Computed values

[DFT-HSE06] Bi2O2Se [Immm]: theoretical band gap = 1.40 eV